Calculations on Al3PSe3 (Cmc2_1) with the study of doping limits (r2SCAN, against HSE06's band edges) yield a p-type doping limit above the VBM of 0.44 eV, a CBM energy minus n-type Fermi-level pinning energy of 0.12 eV and a lower of the two doping limits, each measured into the gap from its band edge of 0.12 eV. With the study of doping limits (r2SCAN+rVV10, against HSE06's band edges), we obtain for monoclinic Cu2GeS3 (Cc) a p-type doping limit above the VBM of -0.54 eV and a CBM energy minus n-type Fermi-level pinning energy of 0.42 eV. With the study of doping limits (r2SCAN+rVV10, against HSE06's band edges), we obtain for orthorhombic silicon diselenide a p-type doping limit above the VBM of -1.02 eV. With the study of doping limits (r2SCAN, against HSE06's band edges), we obtain for GeIn2N4Zn (P-4) a p-type doping limit above the VBM of 1.30 eV and a CBM energy minus n-type Fermi-level pinning energy of -1.58 eV. Calculations on herzenbergite (tin monosulfide) with the study of doping limits (r2SCAN+rVV10, against HSE06's band edges) yield a p-type doping limit above the VBM of -0.39 eV and a CBM energy minus n-type Fermi-level pinning energy of -0.01 eV. With the study of doping limits (r2SCAN, against HSE06's band edges), we obtain for Na2BeO2 (sodium beryllate) (Ibam) a p-type doping limit above the VBM of 0.22 eV and a CBM energy minus n-type Fermi-level pinning energy of 1.57 eV. With the study of doping limits (r2SCAN+rVV10, against HSE06's band edges), we obtain for ordered K0.5Na0.5ZnP (P-3m1) a p-type doping limit above the VBM of -0.77 eV and a CBM energy minus n-type Fermi-level pinning energy of -0.13 eV. Calculations on Ca2OSe (Pmmm) with the study of doping limits (r2SCAN, against HSE06's band edges) yield a p-type doping limit above the VBM of -0.80 eV and a CBM energy minus n-type Fermi-level pinning energy of -0.85 eV. Calculations on AgSe8Y5 (C2/m) with the study of doping limits (r2SCAN, against HSE06's band edges) yield a p-type doping limit above the VBM of 0.68 eV, a CBM energy minus n-type Fermi-level pinning energy of 0.55 eV and a lower of the two doping limits, each measured into the gap from its band edge of 0.55 eV. With the study of doping limits (r2SCAN, against HSE06's band edges), we obtain for Al6BiIr5O24Zn6 (P-3m1) a p-type doping limit above the VBM of -1.38 eV and a CBM energy minus n-type Fermi-level pinning energy of 4.22 eV. Calculations on CdHg2SSeTe (Cc) with the study of doping limits (r2SCAN+rVV10, against HSE06's band edges) yield a p-type doping limit above the VBM of -0.07 eV and a CBM energy minus n-type Fermi-level pinning energy of -0.65 eV. With the study of doping limits (r2SCAN, against HSE06's band edges), we obtain for ordered ZnTe0.8S0.2 (R3m) a p-type doping limit above the VBM of -0.31 eV and a CBM energy minus n-type Fermi-level pinning energy of -0.22 eV. With the study of doping limits (r2SCAN, against HSE06's band edges), we obtain for Cu6Mg4TaAsO12 (C2/m) a p-type doping limit above the VBM of -0.55 eV and a CBM energy minus n-type Fermi-level pinning energy of 0.91 eV. Calculations on BaTe2Tl2 (R-3m) with the study of doping limits (r2SCAN, against HSE06's band edges) yield a p-type doping limit above the VBM of -0.46 eV and a CBM energy minus n-type Fermi-level pinning energy of 1.09 eV. Calculations on Al2CO (aluminum monoxycarbide) (Pna2_1) with the study of doping limits (r2SCAN, against HSE06's band edges) yield a p-type doping limit above the VBM of 1.12 eV and a CBM energy minus n-type Fermi-level pinning energy of 0.95 eV. Calculations on inverse spinel magnesium orthostannate (Imma) with the study of doping limits (r2SCAN, against HSE06's band edges) yield a p-type doping limit above the VBM of 1.85 eV and a CBM energy minus n-type Fermi-level pinning energy of 0.04 eV. With the study of doping limits (r2SCAN, against HSE06's band edges), we obtain for chalcopyrite zinc tin nitride a p-type doping limit above the VBM of 0.86 eV and a CBM energy minus n-type Fermi-level pinning energy of -1.14 eV. Calculations on O6Sn5 (P2_1/c) with the study of doping limits (r2SCAN+rVV10, against HSE06's band edges) yield a p-type doping limit above the VBM of 0.00 eV. With the study of doping limits (r2SCAN+rVV10, against HSE06's band edges), we obtain for NaSr4GaAs2Te3 (P21/c) a p-type doping limit above the VBM of 0.60 eV and a CBM energy minus n-type Fermi-level pinning energy of 0.62 eV. Calculations on Ag2S3 (Fdd2) with the study of doping limits (r2SCAN+rVV10, against HSE06's band edges) yield a p-type doping limit above the VBM of -0.53 eV. Calculations on ordered AgIn0.5Ga0.5O2 (P-3m1) with the study of doping limits (r2SCAN, against HSE06's band edges) yield a p-type doping limit above the VBM of -0.42 eV. Calculations on Cs2S8Sn2Zn3 (C2) with the study of doping limits (r2SCAN, against HSE06's band edges) yield a p-type doping limit above the VBM of 1.03 eV, a CBM energy minus n-type Fermi-level pinning energy of 1.29 eV and a lower of the two doping limits, each measured into the gap from its band edge of 1.03 eV. Calculations on ordered ThTe1.5Se1.5 (Pm) with the study of doping limits (r2SCAN+rVV10, against HSE06's band edges) yield a p-type doping limit above the VBM of -0.26 eV and a CBM energy minus n-type Fermi-level pinning energy of -0.36 eV. With the study of doping limits (r2SCAN+rVV10, against HSE06's band edges), we obtain for Li2MgSe4Sn (P2_1) a p-type doping limit above the VBM of 1.01 eV, a CBM energy minus n-type Fermi-level pinning energy of 1.04 eV and a lower of the two doping limits, each measured into the gap from its band edge of 1.01 eV.